DFT results

[PET-OMat-S (machine-learned potential)] Hg4BeMgS6 in #8: V/N = 23.6 Å³/atom
[PBEsol] Ru3FeP4 in #5: incompressibility = 221 GPa
[HSEsol] Au3Sr7 in #186: electronic density of states near the Fermi level (within about 0.4 eV) = 0.648 states/eV per atom
[PBEsol] PtCo in #164: lattice constant a = 2.661 Å, cell parameter along the c axis = 8.540 Å, calculated density = 16.11 g/cm^3, avg. NN distance rNN = 2.505 Å, min. internuclear distance = 2.397 Å [experiment: PtCo (P4/mmm): density = 15.5 g/cm³ (equiatomic permanent-magnet alloy)]
[r2SCAN-L] TiMo2GaC2 in P63/mmc: electronic density of states near the Fermi level (within about 0.4 eV) = 0.448 states/eV per atom
[PBEsol] PtIr2 in #63: V/N = 14.4 Å³/atom
[MACE-MPA-0 (machine-learned potential)] Sn4Ni2Pd in #166: stiffness matrix element C44 = 45.30 GPa, Poisson's ratio νH in the Hill approximation = 0.317, speed of sound (longitudinal, polycrystalline) = 4.043 km s⁻¹, vt (polycrystal) = 2.093 km s⁻¹, ΘD (elastic) = 257.7 K
[PET-MAD-S 1.6 (machine-learned potential)] Mg2LaSnGe in I4mm: stiffness matrix element C44 = 25.17 GPa, Poisson's ratio νH in the Hill approximation = 0.281, speed of sound (longitudinal, polycrystalline) = 4.502 km s⁻¹, vt (polycrystal) = 2.486 km s⁻¹, ΘD (elastic) = 284.4 K